Task: estimate the r2SCAN result for zinc oxide (ZnO) (space group P63mc, No. 186) (hexagonal wurtzite, tensile loading parallel to [10-11], cell otherwise free to deform).
Answer: d_min(Zn–O) at peak stress (neighbor pairs of the unstrained lattice) 1.96 Å and max. Zn-O interatomic distance at max. stress (zero-strain neighbor list) 2.13 Å